Computed values

| compound | space group | theory | result |
|---|---|---|---|
| Pt2BaGe2 | P4/nmm | r²SCAN | solar absorptance of a flat surface 39 %; plasmonic FOM (−Re ε/Im ε) at 633 nm 0.67; reflectivity at 633 nm 62 %; visible light transmittance of a film 10 nm thick 38 %; reflectance difference between polarizations at 633 nm 11 points; intermediate-to-maximum principal plasma frequency ratio 1 |
| CoSeBr | Pmmn | r2SCAN+rVV10 | solar absorptance of a flat surface 60 %; plasmonic FOM (−Re ε/Im ε) at 1064 nm 0.00; reflectivity at 1064 nm 42 %; visible light transmittance of a film 10 nm thick 40 %; reflectance difference between polarizations at 1064 nm 37 points |
| SnNiMg | F-43m | r²SCAN | solar absorptance of a flat surface 31 %; plasmonic FOM (−Re ε/Im ε) at 633 nm 0.77; reflectivity at 633 nm 61 %; visible light transmittance of a film 10 nm thick 44 %; reflectance difference between polarizations at 633 nm 0 points; intermediate-to-maximum principal plasma frequency ratio 1 |
| L12 LuPt3 | Pm-3m | r²SCAN | solar absorptance of a flat surface 44 %; plasmonic FOM (−Re ε/Im ε) at 633 nm 0.00; reflectivity at 633 nm 46 %; visible light transmittance of a film 10 nm thick 14 %; reflectance difference between polarizations at 633 nm 0 points; intermediate-to-maximum principal plasma frequency ratio 1 |